Simulation summary

GGA-PBE gives L11 NiCu (space group R-3m) a mean magnitude of the group velocity on the Fermi surface of 3.534 10⁵ m/s.
GGA-PBE predicts that Ni$_2$NH (space group P$\bar{4}$m2, No. 115) has a mean magnitude of the group velocity on the Fermi surface of 1.759 10⁵ m/s.
GGA-PBEsol predicts that AgAl$_3$ (space group P4/mmm, No. 123) (remark: doubtful) has a mean magnitude of the group velocity on the Fermi surface of 11.10 10⁵ m/s.
r²SCAN gives cubic NbN a mean magnitude of the group velocity on the Fermi surface of 8.556 10⁵ m/s.
PBE+D3 gives rock-salt AgF (space group Fm$\bar{3}$m, No. 225) a mean magnitude of the group velocity on the Fermi surface of 2.018 10⁵ m/s, an elastic stiffness constant C$_{11}$ of 70.64 GPa, an elastic stiffness constant C$_{12}$ of 57.10 GPa and an elastic stiffness constant C$_{44}$ of 0.11 GPa.
DFT-LDA gives Fe$_3$Co (space group R$\bar{3}$m, No. 166) a mean magnitude of the group velocity on the Fermi surface of 3.236 10⁵ m/s, a spin polarization near the Fermi level of -0.86 % and a largest local magnetic moment (spin contribution) of 2.174 μ_B.
GGA-PBEsol predicts that In$_3$Ga (space group Cmmm, No. 65) (remark: doubtful) has a mean magnitude of the group velocity on the Fermi surface of 11.70 10⁵ m/s.
PBE+D4 predicts that BaK$_3$ (space group Fm$\bar{3}$m, No. 225) (remark: doubtful) has a mean magnitude of the group velocity on the Fermi surface of 4.732 10⁵ m/s.
DFT-LDA predicts that HoB$_2$ (space group P6/mmm, No. 191) (biaxial ε$_∥$ = -2%, (0001) plane) has a mean magnitude of the group velocity on the Fermi surface of 0.709 10⁵ m/s and a largest local magnetic moment (spin contribution) of 4.057 μ_B.
GGA-PBEsol predicts that LaBi3 (space group Pm-3m) (remark: doubtful) has a mean magnitude of the group velocity on the Fermi surface of 8.164 10⁵ m/s.
DFT-LDA predicts that TiMg (space group R-3m) has a mean magnitude of the group velocity on the Fermi surface of 2.928 10⁵ m/s.
GGA-PBE gives L21 FeCo$_2$Ge a mean magnitude of the group velocity on the Fermi surface of 2.905 10⁵ m/s and a largest local magnetic moment (spin contribution) of 2.818 μ_B.
GGA-PBEsol predicts that TiS2 (space group P-3m1) (+3% biaxial strain in the (0001) plane) has a mean magnitude of the group velocity on the Fermi surface of 2.810 10⁵ m/s.
RPBE+D3 predicts that AuSbTe$_2$ (space group R$\bar{3}$m, No. 166) (remark: doubtful) has a mean magnitude of the group velocity on the Fermi surface of 8.941 10⁵ m/s.
GGA-PBEsol predicts that Heusler MnFe2Al (space group Fm-3m) (+2.4% uniaxial strain along [110]) (remark: not the ground state) has a mean magnitude of the group velocity on the Fermi surface of 1.204 10⁵ m/s, a largest local magnetic moment (spin contribution) of 2.234 μ_B, an E$_{strain}$ of 6.961 meV/atom and an applied uniaxial stress (σ > 0 for tension) of 8.404 GPa.
r²SCAN predicts that BaHg3 (space group Pm-3m) (remark: doubtful) has a mean magnitude of the group velocity on the Fermi surface of 4.636 10⁵ m/s.